Relaxed structures from a DFT study of Zn on Ga's site at the Sb core of the 30° Shockley partial in GaSb (F-43m)

They can include metastable forms and reference structures, such as a clean host or a free molecule. Learned potentials proposed many of the starting structures, and made any amorphous part.

The defect in the dipole's cell (Ga287Sb288Zn, charge +1), relaxed in r2SCAN:
576
Lattice="23.1983 -21.2788 1.0439 21.9976 21.2788 -0.9209 0 0 17.3492" pbc="T T T"
Sb 13.514 10.178 -0.39
Ga 16.038 11.05 -0.253
Ga 31.074 11.073 -0.316
Sb 18.6 6.636 -0.202
Sb 26.127 6.627 -0.169
Ga 21.109 7.51 -0.169
Ga 28.623 7.507 -0.224
Sb 21.081 10.167 -0.184
Sb 28.591 10.16 -0.233
Ga 23.586 11.046 -0.18
Sb 16.068 13.716 -0.221
Ga 18.589 14.594 -0.151
Ga 26.087 14.591 -0.174
Ga 18.665 3.981 -0.129
Ga 26.2 3.973 -0.107
Sb 23.589 13.703 -0.141
Sb 26.119 17.243 -0.092
Sb 18.66 17.254 -0.056
Ga 16.464 0.448 0.048
Ga 21.181 18.154 -0.034
Sb 14.027 -0.481 0.134
Ga 23.827 0.432 0.052
Ga 14.03 -3.142 0.296
Ga 29.069 -3.095 0.267
Sb 31.695 -7.501 0.435
Sb 34.229 -3.878 0.435
Ga 11.609 -6.823 0.493
Ga 34.212 -6.564 0.536
Sb 11.622 -4.213 0.5
Sb 9.076 -7.575 0.635
Ga 6.599 -3.108 0.752
Ga 36.774 -3.04 0.931
Sb 6.68 -0.461 0.966
Ga 4.249 0.459 1.037
Sb 44.599 -0.458 1.186
Ga 42.122 0.445 1.257
Sb 4.592 3.107 1.315
Sb 36.937 -0.396 1.419
Ga 7.156 3.975 1.423
Sb 7.186 6.643 1.484
Ga 37.321 4.054 1.629
Sb 37.36 6.693 1.665
Ga 9.718 7.5 1.695
Sb 12.352 3.033 1.839
Sb 34.836 3.217 1.832
Ga 32.363 7.567 1.8
Sb 32.341 10.206 1.823
Ga 12.255 11.098 1.752
Ga 14.85 3.971 1.945
Sb 14.806 6.634 1.861
Sb 29.887 6.638 1.935
Sb 17.307 10.175 1.93
Ga 27.339 11.045 1.943
Sb 10.337 -0.638 1.979
Ga 29.949 3.981 2.007
Sb 22.369 6.626 2.01
Ga 17.321 7.513 1.951
Ga 24.871 7.506 2.001
Sb 24.84 10.162 1.986
Ga 19.821 11.052 1.982
Sb 19.838 13.712 2.022
Sb 27.334 13.697 1.975
Ga 22.347 14.598 2.037
Sb 32.523 -0.436 2.133
Sb 19.937 3.092 2.064
Sb 27.463 3.091 2.065
Ga 22.438 3.97 2.076
Sb 22.405 17.257 2.13
Ga 24.912 18.16 2.104
Sb 25.131 -0.452 2.211
Ga 12.717 0.408 2.237
Ga 20.092 0.441 2.24
Ga 27.624 0.436 2.169
Sb 17.605 -0.449 2.284
Sb 20.27 -18.168 2.391
Ga 22.775 -17.269 2.353
Sb 22.844 -14.612 2.439
Ga 25.357 -13.729 2.449
Ga 22.835 -6.642 2.444
Sb 22.772 -3.985 2.371
Ga 17.749 -3.104 2.394
Ga 25.275 -3.106 2.376
Ga 17.855 -13.71 2.502
Sb 17.858 -11.059 2.526
Sb 25.377 -11.068 2.48
Ga 20.358 -10.178 2.479
Ga 27.892 -10.186 2.525
Sb 20.333 -7.523 2.459
Sb 27.882 -7.525 2.497
Ga 15.312 -6.658 2.535
Sb 15.266 -4.004 2.478
Sb 30.355 -3.978 2.479
Ga 32.865 -3.054 2.532
Ga 30.397 -6.639 2.578
Ga 10.335 -3.217 2.588
Sb 32.943 -11.097 2.685
Ga 12.851 -10.218 2.662
Sb 12.832 -7.576 2.688
Sb 35.477 -7.501 2.739
Ga 34.812 0.705 2.67
Ga 7.826 -6.686 2.818
Sb 7.837 -4.046 2.877
Ga 38.009 -6.656 2.98
Zn 8.123 0.468 2.999
Sb 38.066 -3.994 3.073
Ga 40.613 -3.129 3.164
Sb 3.065 -0.452 3.219
Ga 0.591 0.452 3.288
Sb 40.89 -0.474 3.409
Ga 38.422 0.392 3.519
Sb 8.446 3.034 3.567
Sb 38.544 3.083 3.743
Ga 10.969 3.897 3.914
Sb 11.003 6.583 3.892
Ga 36.116 7.559 3.852
Sb 13.519 10.187 3.948
Ga 33.631 4.171 3.991
Sb 33.593 6.778 3.982
Ga 13.513 7.509 4.002
Ga 31.093 11.062 4.016
Sb 18.592 6.629 4.137
Ga 28.633 7.52 4.109
Sb 28.596 10.172 4.102
Ga 16.038 11.063 4.086
Sb 16.06 13.73 4.121
Sb 16.142 3.089 4.157
Sb 31.211 3.092 4.16
Ga 18.656 3.97 4.212
Ga 26.203 3.971 4.229
Sb 26.138 6.628 4.166
Ga 21.102 7.507 4.17
Sb 21.081 10.166 4.152
Ga 23.587 11.049 4.157
Sb 23.601 13.709 4.193
Ga 18.582 14.597 4.193
Ga 26.104 14.6 4.16
Sb 26.162 17.257 4.241
Ga 31.281 0.41 4.312
Sb 23.71 3.089 4.254
Sb 18.641 17.257 4.296
Ga 21.159 18.153 4.31
Sb 28.809 -0.453 4.392
Sb 21.392 -0.45 4.394
Ga 16.281 0.443 4.423
Ga 23.878 0.436 4.372
Sb 24.011 -18.162 4.517
Ga 26.54 -17.273 4.528
Ga 21.509 -3.104 4.529
Sb 13.782 -0.475 4.528
Ga 19.026 -17.274 4.575
Sb 26.608 -14.611 4.621
Ga 21.592 -13.727 4.614
Sb 21.607 -11.067 4.646
Ga 24.114 -10.185 4.643
Sb 24.094 -7.526 4.622
Ga 19.078 -6.646 4.629
Sb 19.017 -3.991 4.56
Sb 26.546 -3.992 4.568
Ga 13.999 -3.123 4.641
Ga 29.054 -3.1 4.611
Sb 19.092 -14.616 4.653
Ga 29.132 -13.727 4.685
Sb 29.162 -11.06 4.707
Ga 16.609 -10.182 4.704
Sb 16.583 -7.532 4.689
Ga 26.605 -6.649 4.65
Sb 14.121 -11.086 4.797
Ga 31.687 -10.178 4.828
Sb 31.701 -7.5 4.771
Ga 11.543 -6.639 4.839
Sb 11.509 -3.971 4.839
Sb 34.248 -3.88 4.769
Ga 34.221 -6.566 4.869
Sb 9.068 -7.569 4.967
Ga 6.663 -3.101 5.101
Ga 36.817 -3.083 5.247
Sb 6.927 -0.451 5.178
Ga 34.9 0.699 5.184
Ga 4.439 0.438 5.354
Sb 44.515 -0.457 5.555
Ga 42.035 0.447 5.643
Sb 4.613 3.105 5.639
Sb 37.183 -0.466 5.702
Ga 7.16 3.992 5.684
Sb 7.193 6.652 5.816
Ga 37.348 4.058 5.924
Sb 37.37 6.695 5.999
Ga 9.725 7.501 6.019
Sb 34.877 3.197 6.082
Ga 12.255 11.1 6.089
Sb 12.31 3.033 6.176
Sb 14.793 6.619 6.2
Ga 32.356 7.576 6.184
Sb 32.339 10.213 6.181
Ga 14.834 3.95 6.289
Ga 29.941 3.986 6.306
Sb 22.371 6.626 6.344
Sb 29.88 6.641 6.274
Ga 17.313 7.504 6.29
Ga 24.873 7.503 6.332
Sb 17.304 10.168 6.263
Sb 24.837 10.159 6.322
Ga 19.819 11.045 6.318
Ga 27.336 11.036 6.282
Sb 27.324 13.687 6.318
Sb 32.747 -0.38 6.415
Sb 19.942 3.091 6.398
Sb 27.456 3.09 6.405
Ga 22.442 3.97 6.411
Sb 19.842 13.706 6.355
Ga 22.351 14.595 6.368
Ga 24.919 18.159 6.422
Ga 20.118 0.44 6.536
Sb 22.412 17.254 6.456
Sb 17.638 -0.455 6.553
Sb 25.096 -0.455 6.577
Ga 27.576 0.435 6.551
Sb 20.254 -18.166 6.734
Ga 22.764 -17.267 6.693
Sb 22.768 -3.988 6.714
Ga 17.753 -3.109 6.717
Ga 25.27 -3.109 6.717
Ga 12.555 0.425 6.748
Sb 22.838 -14.61 6.778
Ga 17.862 -13.707 6.834
Ga 25.351 -13.721 6.785
Sb 25.378 -11.06 6.816
Ga 20.359 -10.178 6.819
Sb 20.33 -7.523 6.802
Sb 27.892 -7.514 6.833
Ga 22.832 -6.644 6.785
Sb 15.271 -4.012 6.795
Sb 30.379 -3.956 6.81
Sb 17.86 -11.057 6.866
Ga 27.895 -10.177 6.864
Ga 15.319 -6.665 6.86
Ga 30.411 -6.623 6.911
Ga 32.894 -3.017 6.854
Sb 32.945 -11.097 7.022
Ga 12.85 -10.221 6.962
Sb 12.835 -7.58 6.95
Sb 35.472 -7.5 7.081
Ga 10.302 -3.249 7.124
Ga 7.818 -6.717 7.161
Sb 7.812 -4.079 7.246
Ga 38.001 -6.652 7.332
Sb 38.046 -3.987 7.442
Ga 40.587 -3.116 7.515
Sb 3.099 -0.449 7.483
Ga 7.9 0.465 7.481
Ga 0.628 0.457 7.574
Sb 10.272 -0.657 7.74
Sb 40.768 -0.453 7.805
Sb 8.385 3.08 7.89
Ga 38.28 0.481 7.955
Sb 38.514 3.139 8.094
Sb 10.98 6.578 8.233
Ga 36.114 7.564 8.186
Ga 10.966 3.889 8.268
Ga 33.646 4.009 8.303
Sb 33.628 6.665 8.307
Ga 13.503 7.498 8.339
Sb 13.513 10.178 8.284
Ga 28.623 7.505 8.45
Sb 28.59 10.158 8.441
Ga 16.037 11.05 8.422
Ga 31.075 11.068 8.357
Sb 16.162 3.086 8.491
Sb 31.178 3.121 8.486
Ga 18.664 3.98 8.545
Sb 18.599 6.636 8.472
Sb 26.127 6.626 8.506
Ga 21.109 7.51 8.506
Sb 21.081 10.167 8.491
Ga 23.587 11.047 8.495
Sb 16.067 13.716 8.453
Sb 23.59 13.705 8.533
Ga 18.589 14.593 8.524
Ga 26.09 14.591 8.499
Ga 31.408 0.477 8.557
Sb 23.705 3.086 8.594
Ga 26.2 3.972 8.568
Sb 26.119 17.248 8.582
Sb 18.658 17.254 8.619
Ga 21.178 18.153 8.64
Sb 21.338 -0.451 8.744
Sb 28.914 -0.444 8.689
Ga 16.451 0.447 8.727
Ga 23.828 0.431 8.725
Sb 24.018 -18.16 8.845
Ga 26.543 -17.265 8.846
Sb 14.006 -0.482 8.812
Ga 19.022 -17.27 8.921
Sb 26.609 -14.606 8.95
Sb 19.002 -3.989 8.899
Sb 26.557 -3.984 8.903
Ga 21.497 -3.105 8.868
Ga 29.069 -3.095 8.941
Sb 19.087 -14.612 8.994
Ga 21.589 -13.726 8.954
Ga 29.134 -13.727 9.016
Sb 21.611 -11.067 8.984
Sb 29.161 -11.06 9.046
Ga 16.597 -10.187 9.042
Ga 24.118 -10.183 8.982
Sb 16.568 -7.534 9.03
Sb 24.102 -7.524 8.959
Ga 19.064 -6.645 8.968
Ga 26.613 -6.643 8.986
Ga 14.032 -3.144 8.972
Sb 14.098 -11.066 9.132
Sb 31.695 -7.501 9.111
Sb 34.228 -3.878 9.11
Ga 31.685 -10.179 9.164
Ga 11.608 -6.823 9.169
Ga 34.212 -6.564 9.211
Sb 11.621 -4.21 9.17
Sb 9.076 -7.579 9.305
Ga 6.609 -3.127 9.436
Ga 36.773 -3.04 9.605
Sb 6.649 -0.452 9.614
Ga 4.213 0.479 9.724
Sb 44.592 -0.458 9.863
Ga 42.118 0.445 9.933
Sb 4.57 3.121 9.984
Sb 36.937 -0.396 10.092
Ga 7.128 3.988 10.052
Sb 7.181 6.651 10.159
Ga 37.321 4.053 10.303
Sb 37.36 6.692 10.339
Ga 9.718 7.498 10.366
Ga 12.254 11.095 10.426
Sb 12.354 3.044 10.502
Sb 34.836 3.217 10.507
Sb 14.806 6.633 10.534
Ga 32.363 7.565 10.474
Sb 32.342 10.203 10.497
Ga 14.86 3.972 10.62
Sb 29.887 6.636 10.609
Ga 17.322 7.513 10.626
Sb 17.306 10.174 10.604
Ga 27.338 11.039 10.618
Sb 27.33 13.691 10.65
Sb 10.357 -0.672 10.669
Sb 19.937 3.091 10.738
Sb 27.463 3.09 10.739
Ga 22.438 3.969 10.75
Ga 29.95 3.981 10.681
Sb 22.369 6.625 10.684
Ga 24.87 7.504 10.675
Sb 24.838 10.16 10.66
Ga 19.821 11.051 10.657
Sb 19.837 13.712 10.697
Ga 22.347 14.596 10.712
Sb 32.523 -0.436 10.808
Ga 27.625 0.435 10.843
Sb 22.402 17.255 10.805
Ga 24.908 18.154 10.778
Sb 25.133 -0.452 10.884
Ga 12.728 0.436 10.929
Ga 20.092 0.44 10.913
Ga 22.772 -17.267 11.026
Sb 22.772 -3.987 11.045
Sb 17.605 -0.451 10.956
Sb 20.268 -18.168 11.066
Sb 22.841 -14.611 11.114
Ga 25.353 -13.727 11.122
Sb 20.333 -7.524 11.133
Ga 22.836 -6.643 11.118
Ga 17.751 -3.106 11.068
Ga 25.275 -3.106 11.05
Ga 17.855 -13.711 11.176
Sb 17.859 -11.06 11.2
Sb 25.376 -11.066 11.155
Ga 20.358 -10.179 11.153
Ga 27.89 -10.183 11.202
Sb 27.881 -7.523 11.173
Ga 15.314 -6.662 11.209
Sb 15.268 -4.007 11.152
Sb 30.355 -3.978 11.154
Ga 32.865 -3.054 11.207
Ga 12.852 -10.221 11.334
Ga 30.397 -6.638 11.253
Ga 10.335 -3.26 11.28
Ga 34.812 0.705 11.345
Sb 32.942 -11.099 11.361
Sb 12.834 -7.579 11.361
Sb 35.476 -7.503 11.414
Ga 7.826 -6.712 11.493
Sb 7.838 -4.07 11.552
Ga 38.007 -6.658 11.655
Sb 38.064 -3.995 11.748
Ga 8.104 0.453 11.671
Ga 40.61 -3.129 11.838
Sb 3.049 -0.457 11.897
Ga 0.577 0.455 11.968
Sb 40.886 -0.474 12.085
Ga 38.418 0.392 12.195
Sb 8.43 3.068 12.212
Sb 38.542 3.083 12.418
Ga 36.116 7.557 12.526
Ga 10.999 3.879 12.599
Sb 10.992 6.572 12.568
Sb 13.514 10.177 12.623
Ga 33.63 4.171 12.666
Sb 33.592 6.778 12.657
Ga 13.51 7.497 12.678
Ga 31.094 11.055 12.691
Sb 16.145 3.088 12.833
Sb 31.211 3.092 12.834
Sb 18.592 6.628 12.812
Sb 26.138 6.627 12.84
Ga 21.103 7.507 12.845
Ga 28.633 7.519 12.783
Sb 21.082 10.166 12.827
Sb 28.597 10.17 12.777
Ga 23.588 11.049 12.832
Ga 16.034 11.057 12.761
Sb 16.057 13.725 12.795
Ga 26.106 14.596 12.837
Sb 23.711 3.088 12.928
Ga 18.658 3.97 12.887
Ga 26.203 3.971 12.903
Sb 23.601 13.709 12.868
Ga 18.579 14.594 12.868
Sb 26.158 17.256 12.916
Ga 23.88 0.436 13.045
Ga 31.28 0.41 12.987
Sb 18.638 17.254 12.97
Ga 21.155 18.151 12.985
Sb 21.394 -0.45 13.066
Sb 28.808 -0.453 13.067
Ga 16.288 0.441 13.096
Sb 24.004 -18.16 13.193
Ga 26.529 -17.264 13.206
Sb 19.018 -3.993 13.234
Sb 26.545 -3.991 13.244
Ga 21.51 -3.105 13.203
Sb 13.788 -0.477 13.209
Ga 19.025 -17.274 13.251
Sb 19.09 -14.615 13.329
Sb 26.602 -14.605 13.297
Ga 21.591 -13.726 13.29
Sb 21.606 -11.067 13.321
Ga 24.113 -10.185 13.319
Sb 24.094 -7.526 13.298
Ga 19.079 -6.647 13.303
Ga 26.603 -6.647 13.326
Ga 14.005 -3.127 13.315
Ga 29.054 -3.099 13.286
Ga 29.128 -13.727 13.363
Sb 29.161 -11.06 13.384
Ga 16.609 -10.184 13.378
Sb 16.585 -7.534 13.363
Sb 31.7 -7.501 13.446
Sb 34.247 -3.881 13.444
Sb 14.122 -11.088 13.47
Ga 31.686 -10.179 13.503
Ga 11.548 -6.651 13.515
Ga 34.22 -6.567 13.544
Sb 11.517 -3.983 13.527
Sb 9.072 -7.576 13.644
Ga 6.672 -3.141 13.77
Ga 36.815 -3.084 13.922
Sb 6.92 -0.477 13.885
Ga 34.898 0.699 13.859
Ga 4.421 0.449 14.016
Sb 44.506 -0.459 14.233
Ga 42.028 0.448 14.319
Sb 4.602 3.108 14.315
Sb 37.181 -0.467 14.378
Ga 7.149 3.973 14.389
Sb 7.194 6.641 14.488
Ga 37.347 4.059 14.599
Sb 37.369 6.696 14.674
Ga 9.725 7.496 14.702
Sb 34.877 3.197 14.757
Ga 12.254 11.096 14.765
Sb 12.317 3.024 14.864
Sb 14.794 6.617 14.878
Sb 29.88 6.642 14.949
Ga 32.356 7.577 14.859
Sb 17.303 10.166 14.938
Sb 32.34 10.213 14.858
Ga 14.84 3.949 14.966
Ga 29.94 3.986 14.981
Sb 22.372 6.626 15.019
Ga 17.313 7.503 14.964
Ga 24.873 7.504 15.007
Sb 24.838 10.158 14.997
Ga 19.819 11.044 14.993
Ga 27.337 11.035 14.957
Sb 19.841 13.705 15.029
Sb 27.325 13.686 14.995
Ga 22.35 14.594 15.044
Sb 32.746 -0.38 15.089
Sb 19.944 3.092 15.073
Sb 27.456 3.091 15.08
Ga 22.443 3.971 15.086
Sb 22.411 17.254 15.13
Ga 24.918 18.159 15.101
Sb 17.647 -0.455 15.225
Ga 20.125 0.441 15.207
Ga 27.575 0.436 15.226
Sb 25.095 -0.454 15.251
Sb 20.253 -18.166 15.409
Ga 22.762 -17.266 15.372
Sb 22.768 -3.988 15.389
Ga 17.755 -3.109 15.391
Ga 25.269 -3.107 15.392
Ga 12.563 0.415 15.429
Sb 22.836 -14.609 15.454
Ga 17.861 -13.706 15.509
Ga 25.349 -13.72 15.465
Sb 17.86 -11.056 15.541
Sb 25.378 -11.06 15.492
Ga 20.359 -10.177 15.495
Ga 27.894 -10.176 15.54
Sb 20.33 -7.523 15.478
Sb 27.891 -7.513 15.507
Ga 15.321 -6.666 15.533
Ga 22.832 -6.644 15.461
Sb 15.274 -4.013 15.471
Sb 30.378 -3.955 15.485
Ga 32.894 -3.016 15.529
Ga 12.852 -10.224 15.636
Sb 12.839 -7.585 15.627
Ga 30.411 -6.622 15.586
Sb 32.944 -11.101 15.697
Sb 35.471 -7.502 15.756
Ga 7.82 -6.721 15.835
Ga 10.305 -3.254 15.805
Sb 7.815 -4.086 15.928
Ga 38 -6.654 16.006
Sb 38.045 -3.989 16.116
Ga 40.586 -3.117 16.19
Sb 3.104 -0.452 16.156
Ga 0.631 0.456 16.242
Ga 7.921 0.457 16.188
Sb 10.292 -0.667 16.417
Sb 40.766 -0.453 16.481
Ga 38.278 0.481 16.63
Sb 8.392 3.074 16.583
Sb 38.514 3.14 16.769
Sb 10.982 6.575 16.912
Ga 36.113 7.565 16.862
Ga 10.973 3.884 16.957
Ga 33.646 4.01 16.979
Sb 33.628 6.666 16.983
Ga 13.503 7.498 17.017
Ga 31.407 0.478 17.232
Sb 16.164 3.086 17.17
Sb 31.178 3.122 17.161
Sb 23.706 3.087 17.269
Sb 21.338 -0.449 17.42
Sb 28.913 -0.444 17.365
Sb 24.021 -18.161 17.521
Ga 26.549 -17.271 17.54
Ga 21.496 -3.103 17.543
Ga 19.021 -17.27 17.597
Sb 26.612 -14.61 17.626
Ga 21.589 -13.725 17.631
Sb 24.102 -7.523 17.634
Ga 19.063 -6.644 17.643
Sb 19.002 -3.987 17.575
Sb 26.557 -3.983 17.578
Sb 19.086 -14.611 17.669
Ga 29.138 -13.734 17.697
Sb 21.61 -11.066 17.659
Sb 29.162 -11.065 17.716
Ga 16.597 -10.186 17.718
Ga 24.117 -10.182 17.658
Sb 16.567 -7.533 17.706
Ga 26.613 -6.642 17.66
Sb 14.098 -11.065 17.809
Ga 31.685 -10.18 17.839
